Calculated properties

tetragonal Ti$_{4}$WIn$_{3}$ (P4/mmm, #123), neutral vacancy on the In sublattice (V$_{\mathrm{In}}$) (13-fold site), 32 atoms/cell; r2SCAN; mean outward relaxation of the nearest neighbours around the defect -0.073 angstrom; largest displacement of a host atom 0.148 angstrom
Fe7Pt3Ni2 (P2/m), neutral Ni vacancy, 24-atom cell; PBEsol; mean outward relaxation of the nearest neighbours around the defect -0.010 angstrom; largest displacement of a host atom 0.038 angstrom
NbCo7 (Fm-3m), neutral Co-on-Nb antisite, 32-atom cell; PBEsol; mean outward relaxation of the nearest neighbours around the defect -0.073 angstrom; largest displacement of a host atom 0.073 angstrom
Ruddlesden-Popper K$_{3}$Cu$_{2}$F$_{7}$, neutral vacancy on the F sublattice (V$_{\mathrm{F}}$) (site 3 of 3), 24 atoms/cell; r2SCAN; mean outward relaxation of the nearest neighbours around the defect -0.055 angstrom; largest displacement of a host atom 0.240 angstrom
tetragonal TiMoAl$_{4}$ (I$\bar{4}$m2, #119), neutral vacancy on the Al sublattice (V$_{\mathrm{Al}}$) (next to 8 Al and 4 Mo), 48 atoms/cell; r2SCAN; mean outward relaxation of the nearest neighbours around the defect -0.034 angstrom; largest displacement of a host atom 0.096 angstrom
RuNiCu4Al6 (P4mm), neutral Ru-on-Cu antisite (site 2 of 4), 48-atom cell; r2SCAN; mean outward relaxation of the nearest neighbours around the defect 0.002 angstrom; largest displacement of a host atom 0.048 angstrom
MgCdZn4S6 (P3m1), neutral S vacancy (site 4 of 6), 36-atom cell; HSE06; mean outward relaxation of the nearest neighbours around the defect -0.170 angstrom; largest displacement of a host atom 0.533 angstrom
trigonal Y$_{6}$RuGa$_{2}$ (P31m, #157), neutral Ru antisite on the Y site (Ru$_{\mathrm{Y}}$) (12-fold site), 27 atoms/cell; r2SCAN; mean outward relaxation of the nearest neighbours around the defect -0.207 angstrom; largest displacement of a host atom 0.595 angstrom
Au5Cu7 (C2/m), neutral Au vacancy (next to 5 Au and 7 Cu), 36-atom cell; r2SCAN; mean outward relaxation of the nearest neighbours around the defect -0.060 angstrom; largest displacement of a host atom 0.142 angstrom
triclinic Li$_{2}$AgMnCl$_{6}$ (P1, #1), neutral Mn antisite on the Li site (Mn$_{\mathrm{Li}}$) (site 2 of 2), 30 atoms/cell; r2SCAN; mean outward relaxation of the nearest neighbours around the defect -0.060 angstrom; largest displacement of a host atom 0.275 angstrom
orthorhombic HfCoSi (Pnma, #62), neutral Si antisite on the Hf site (Si$_{\mathrm{Hf}}$), 24 atoms/cell; r2SCAN; mean outward relaxation of the nearest neighbours around the defect -0.025 angstrom; largest displacement of a host atom 0.162 angstrom
hexagonal LaGa$_{3}$ (P6$_{3}$/mmc, #194), neutral vacancy on the La sublattice (V$_{\mathrm{La}}$), 24 atoms/cell; r2SCAN; mean outward relaxation of the nearest neighbours around the defect -0.136 angstrom; largest displacement of a host atom 0.262 angstrom
monoclinic InAlP$_{2}$ (Cm, #8), neutral P antisite on the In site (P$_{\mathrm{In}}$) (site 1 of 3), 36 atoms/cell; r2SCAN; mean outward relaxation of the nearest neighbours around the defect -0.104 angstrom; largest displacement of a host atom 0.358 angstrom
Sc2HfNiCu2Al3 (Cm), neutral Sc vacancy, 27-atom cell; r2SCAN; mean outward relaxation of the nearest neighbours around the defect -0.096 angstrom; largest displacement of a host atom 0.365 angstrom
rhombohedral GaAl$_{3}$As$_{4}$ (R3m, #160), neutral vacancy on the As sublattice (V$_{\mathrm{As}}$) (site 6 of 8), 48 atoms/cell; r2SCAN; mean outward relaxation of the nearest neighbours around the defect -0.257 angstrom; largest displacement of a host atom 0.435 angstrom
ScIn3GaN5 (R3m), neutral N vacancy (next to 3 In and 1 Sc), 30-atom cell; r2SCAN; mean outward relaxation of the nearest neighbours around the defect -0.101 angstrom; largest displacement of a host atom 0.119 angstrom